First-principles data

| compound | space group | system | method | remark | result |
|---|---|---|---|---|---|
| BeCuRbTe$_{2}$ | Cmme, #67 | - | r²SCAN+rVV10 | - | mass per unit volume 5.30 g/cm3; cohesive energy of the solid 3.37 eV atom⁻¹ |
| (110)-oriented LiNa$_{14}$ surface | P4$_{2}$/mnm, #136 | - | r²SCAN | - | work function φ 2.77 eV |
| SSeSn | R3m, #160 | - | HSE06+D3 | - | volume per atom 23.6 Å3/atom |
| chalcopyrite In$_{0.5}$Ga$_{0.5}$As | - | - | r²SCAN | - | ion-clamped dielectric constant (r²SCAN) 12.57 |
| (001)-oriented O$_{8}$Re$_{2}$Tl surface | P$\bar{1}$, #2 | - | band alignment in G0W0 (on r²SCAN's bands) | - | G₀W₀ ionization energy (IE) of the lowest-energy facet 9.97 eV; E$_{vac}$ − E$_{CBM}$ (G_0W_0) 5.65 eV |
| CaGeO$_{4}$Pb | Pnma, #62 | - | r²SCAN+rVV10 | with spin-orbit coupling | energy above the lowest-energy combination of other phases 43 meV/atom |
| CsNbWN4 | R-3m | (0001) surface | r²SCAN+rVV10 | - | surface energy 0.19 J/m² |
| (0001)-oriented CaCoSi$_{2}$ surface | R$\bar{3}$m, #166 | another cut | r²SCAN | - | work function φ 2.71 eV |
| Mo$_{2}$O$_{4}$Zn | Fd$\bar{3}$m, #227 | - | r²SCAN+U | - | bulk elastic modulus 170 GPa |
| GeHf$_{3}$Si$_{5}$ | Cmcm, #63 | - | r²SCAN | - | E$_{form}$ -0.55 eV atom⁻¹ |
| RbCuGaAlS4 | C2/c | P on S's site | the study of a defect (r²SCAN, against HSE06's band edges) | - | defect formation energy (DFE) with E$_{F}$ at the center of the band gap, under defect-favoring growth conditions 1.16 eV; photon energy at the acceptor emission maximum 1.52 eV |
| (110)-oriented ReV$_{2}$ surface | I4/mmm, #139 | - | LDA | - | surface energy 3.53 J/m² |
| Cs$_{5}$Ir$_{14}$O$_{28}$ | P$\bar{6}$, #174 | - | r²SCAN | - | shear modulus of elasticity 21 GPa; Young's modulus of elasticity 54 GPa |
| CuMoO$_{8}$TeV | P2$_{1}$/c, #14 | - | HSE06 | - | computed band gap 2.40 eV |
| K3MoO5 | P21/c | - | r²SCAN+U | the magnetic order is undecided | maximum on-site magnetic moment 0.93 μB; magnetic polarization J 0.07 T; ferromagnetic stabilization energy relative to the lowest competing magnetic order 0.0 meV per magnetic atom |
| (102)-oriented As$_{4}$Ga$_{2}$MgSi surface | I$\bar{4}$2m, #121 | - | r²SCAN | - | surface energy 0.71 J/m² |
| Ag$_{2}$CdGeTe$_{4}$ | I$\bar{4}$, #82 | - | HSE06 | - | computed minimum direct band gap 0.82 eV |
| Cs$_{2}$O$_{12}$TeTiW$_{2}$ | C2/m, #12 | - | HSE06 | - | volume per atom 14.8 Å3/atom |
| Hf13Ta2WC9N7 | P4/mmm | - | r²SCAN | - | mass per unit volume 13.50 g/cm3; cohesive energy of the solid 7.88 eV atom⁻¹; D(E$_{F}$) 0.29 per eV per atom |
| Ag$_{2}$S$_{4}$W | I$\bar{4}$2m, #121 | - | r²SCAN+rVV10 | - | computed minimum direct band gap 1.83 eV |
| Zr$_{6}$In$_{4}$C$_{3}$H$_{2}$ | P3m1, #156 | - | r²SCAN | - | volume per atom 16.7 Å3/atom |
| La$_{8}$O$_{32}$SiTa$_{6}$W | P1, #1 | - | r²SCANh | - | computed minimum direct band gap 4.31 eV; mass per unit volume 7.56 g/cm3; energy above the lowest-energy combination of other phases 37 meV/atom |
| (110)-oriented Al$_{4}$Cu$_{2}$Rh$_{3}$ surface | I4/mmm, #139 | - | r²SCAN | - | work function φ 4.90 eV |
| D019 Co$_{3}$Pt | - | - | r²SCAN | - | bulk elastic modulus 230 GPa |
| LiN$_{5}$Sc$_{2}$Ti$_{2}$ | P$\bar{1}$, #2 | - | HSE06 | - | computed band gap 1.46 eV |
| H$_{4}$HgRb$_{2}$ | Pnma, #62 | - | r²SCANh | - | net magnetization 0.00 μB/atom |
| Pd2VO6 | P42/mnm | - | r²SCAN | - | E$_{form}$ -1.21 eV atom⁻¹ |
| AsCr$_{4}$Mg$_{5}$NaO$_{24}$Si$_{5}$ | I$\bar{4}$c2, #120 | V$_{O}$ (q = 0), O-rich | r²SCAN+U | - | ΔE$_{f}$ 2.95 eV |
| Ge$_{3}$HfO$_{12}$Sr$_{4}$ | Im$\bar{3}$m, #229 | - | r²SCAN | - | net magnetization 0.00 μB/atom |
| As$_{4}$InO$_{16}$Sc$_{3}$ | P$\bar{4}$m2, #115 | - | r²SCAN | - | bulk elastic modulus 160 GPa |
| ClS$_{13}$Ti$_{6}$Y | R3, #146 | - | HSE06+D3 | - | computed band gap 1.23 eV |
| Al$_{3}$CuN$_{5}$P | P2$_{1}$, #4 | - | DD-r²SCANH with spin-orbit coupling | - | computed band gap 4.51 eV |